First-principles data

crystal & symmetry & case & theory & remark & result \\
\hline
Na2InH5 & P4/mmm & - & RPA@r2SCAN & - & E_f 0.09 eV/atom \\
Cs2NaRhF6 & Fm-3m & - & MS2 & - & computed smallest direct gap 2.713 eV \\
MnC18N5H16O4 & P-1, No. 2 & uniaxial ε_[001] = +4.5%, ε⊥ = 0 & rVV10 & - & magnetic moment per atom 0.09 μ_B/atom \\
Fe3Cu4 & R3, No. 146 & biaxially strained by +3% in the (10-10) plane & hybrid DFT (HSE06) & - & computed electronic band gap 0.00 eV \\
CuAu5 & P2/m, No. 10 & - & optB86b-vdW & - & computed electronic band gap 0.00 eV \\
TaTiPt10 & C2/m, No. 12 & - & SevenNet-l3i5 (machine-learned potential) & without LO-TO splitting & highest phonon wavenumber at q = 0 (without LO–TO splitting) 182 cm^-1 \\
P2-NaCoO2 & P63/mmc & +3% shear strain between [1-100] and [0001] & DFT (PBEsol) & doubtful & direction-averaged hole mass mh (harmonic mean) 4.440 m_e \\
Hf3MoN3 & R3m, No. 160 & external pressure of 3 GPa & DFT (PBEsol) & - & density of states within about 0.2 eV of the Fermi energy 0.747 states/eV per atom \\
LaCmBr3Cl3 & P-6, No. 174 & uniaxial ε_[11-20] = +3%, ε⊥ = 0 & hybrid DFT (HSE06) & - & computed electronic band gap 4.93 eV \\
GaSc2N3 & Cmcm & +1.5% biaxial strain in the (100) plane & hybrid DFT (HSE06) & - & computed electronic band gap 2.21 eV \\
C6H8B2O4 & P-1, No. 2 & biaxially strained by +2.4% in the (010) plane, cell otherwise fixed & GW (G0W0@r2SCAN) & - & computed electronic band gap 5.95 eV \\
TiMoIr4Ag2 & P-4m2, No. 115 & - & SevenNet-0 (machine-learned potential) & - & minimum optical phonon frequency ω_min at the Γ point (imaginary modes negative) 54.53 cm^-1 \\
Rb2LiAsF6 & Fm-3m, No. 225 & [001] axis strained uniaxially by -3.6% & DFT (PBEsol) & - & direction-averaged hole mass mh (harmonic mean) 2.277 m_e; energy relative to the unstrained structure 2.248 meV/atom; axial stress under uniaxial loading (tensile positive) -1.469 GPa \\
Ta2SiSeTe & P3m1, No. 156 & [1-100] axis strained uniaxially by +2% & rev-vdW-DF2 & - & computed electronic band gap 0.00 eV \\
PdPtB & P2/m, No. 10 & - & r2SCAN+SOC & - & computed electronic band gap 0.00 eV \\
SnGeSTe & Pm & +3% uniaxial strain along [010], other dimensions held & TPSS & - & computed electronic band gap 0.66 eV \\
Ti3PtS8 & R-3m, No. 166 & external pressure of 1.5 GPa & r2SCAN+D3(BJ) & - & volume strain εV -3.519 % \\
CeCoNiBi2 & P4/nmm, No. 129 & - & r2SCAN+SOC & doubtful & density of states within about 0.2 eV of the Fermi energy 1.089 states/eV per atom; largest single-site spin moment (m_max) 0.889 μB; maximum on-site orbital magnetic moment (absolute value) 0.171 μB \\
H2MnO2 & C2/m, No. 12 & biaxially strained by -3% in the (001) plane & rev-vdW-DF2 & - & first-shell H bond distance (max.) 0.980 Å; lattice strain Δd/d0 of the (001) planes 2.332 % \\
FeNi6Ge & P4/mmm, No. 123 & - & MACE-MPA-0 (machine-learned potential) & - & minimum optical phonon frequency ω_min at the Γ point (imaginary modes negative) 131.1 cm^-1 \\
NiMgAs & F-43m & on the lattice of NiZnAs & PET-OMat-S (machine-learned potential) & - & B0 118 GPa \\
C20H16Br4FeS8Se8 & P-1, No. 2 & [010] axis strained uniaxially by -1% & SOGGA & - & magnetic moment per atom 0.08 μ_B/atom \\
NbIr2 & C2/m, No. 12 & in the CrIr2 lattice & MACE-MPA-0 (machine-learned potential) & - & Voigt–Reuss–Hill shear modulus 204.9 GPa; E_Hill 554.0 GPa; Poisson's ratio (Voigt–Reuss–Hill average) 0.352; vL (polycrystal) 6.767 km s⁻¹; transverse wave speed cT in a polycrystalline solid 3.237 km s⁻¹; Debye temperature ΘD from the average sound velocity 455.0 K \\
Rb3CoH6 & Fm-3m, No. 225 & biaxially strained by +2.4% in the (111) plane & SevenNet-l3i5 (machine-learned potential) & - & energy relative to the unstrained structure 2.687 meV/atom; average of the two in-plane principal stresses (tension taken as positive) 1.048 GPa \\
GaAlSTeSe & P1, No. 1 & P1-type order, 36% pairs of dissimilar atoms & DFT (r2SCAN) & - & total energy with respect to the P1 configuration with 71% unlike-atom pairs -0.095 meV/atom \\
Co4ZnAl3 & P4/mmm & - & hybrid DFT (HSE06) & without LO-TO splitting & highest phonon wavenumber at q = 0 (without LO–TO splitting) 436 cm^-1 \\
TaNb3AsP3 & Cm & -4.5% biaxial strain in the (001) plane, other dimensions held & DFT (r2SCAN) & - & mean NN distance 2.464 Å; shortest Ta–X distance (X in the first shell) 2.456 Å; first-shell Ta bond distance (max.) 2.535 Å \\
LaZn2GeC & Cmcm, No. 63 & biaxially strained by +1.6% in the (001) plane & PET-MAD-S 1.6 (machine-learned potential) & - & average volume per atom 17.6 Å³/atom \\
C12H10CuN12 & P-1, No. 2 & - & HSE06+D3(BJ) & doubtful: the cells may be in different spin or electronic states, so their differences needn't come from the stated change & computed electronic band gap 3.77 eV \\
Lu3Ru2Al & P4/mmm, No. 123 & - & DFT (r2SCAN) & - & E_f -0.52 eV/atom \\
Ga3BN2P2 & P3m1, No. 156 & in the Al3BN2P2 lattice & DFT-LDA & - & computed electronic band gap 0.00 eV \\
Al2Ga2N3As & P3m1 & -1.2% uniaxial strain along [0001] & OFR2 & - & average volume per atom 13.3 Å³/atom \\